Calculated properties

| Compound | Space group | measured | Functional | Remark | K0 [GPa] |
|---|---|---|---|---|---|
| rhombohedral rubidium azide (RbN₃) | R3̄m | RbN3 (I4/mcm): bulk modulus 24 GPa | DFT (PBEsol) | - | 16 |
| TaTiPd4Zn2 | Cmmm | - | DFT (PBEsol) | doubtful: it relaxed to a cell whose proportions differ from the given one's by over 8% | 191 |